Simulation summary

amorphous InGaZnO₄ cooled from the melt at 270 K/ps, O atom (bonded to 3 In and 1 Zn; 3.39 Å from the defect) at interstitial H (charge -1; as a hydroxyl; nearest metals Ga at 2.5 Å, Zn at 2.6 Å, Zn at 2.7 Å, In at 2.7 Å and Zn at 2.8 Å) / LAK on r2SCAN geometries (remark: such values missed their lab check; a learned potential made the glass; it may ionize in a larger cell; metals trap two of the electrons, and in HSE06 such forms are almost never as stable as charge +1; includes a lasting rearrangement of the glass) / quadrupole coupling C_Q of ¹⁷O: 2.65 MHz
amorphous 2:1:2 indium-gallium-zinc oxide, O atom (bonded to 3 In and 1 Ga at 2.09 to 2.27 Å), melt-quench model no. 1, without defects / DFT-r2SCAN (remark: such values missed their lab check; a learned potential made the glass) / quadrupole coupling C_Q of ¹⁷O: 3.88 MHz / field-gradient asymmetry η: 0.28
amorphous 1:3:2 indium-gallium-zinc oxide, O atom (of a hydroxyl; neighbours Ga at 2.01 Å (which has 5 O), Zn at 2.14 Å (4 O), In at 2.33 Å (6 O); H at 0.985 Å; 0.98 Å from the defect) at interstitial H (charge +1; as a hydroxyl; nearest metals Ga at 2.5 Å, Zn at 2.7 Å, In at 2.8 Å, Ga at 3.4 Å and Ga at 3.4 Å) / DFT-r2SCAN (remark: such values missed their lab check; a learned potential made the glass) / quadrupole coupling C_Q of ¹⁷O: -5.05 MHz / field-gradient asymmetry η: 0.32
amorphous 2:2:1 indium-gallium-zinc oxide, O atom (bonded to 2 Ga and 1 Zn; 2.37 Å from the defect) at interstitial H (charge +1; as a hydroxyl; nearest metals Ga at 2.5 Å, In at 2.7 Å, Ga at 2.8 Å, Zn at 2.8 Å and In at 2.9 Å) / DFT-r2SCAN (remark: such values missed their lab check; a learned potential made the glass) / quadrupole coupling C_Q of ¹⁷O: 5.00 MHz / field-gradient asymmetry η: 0.40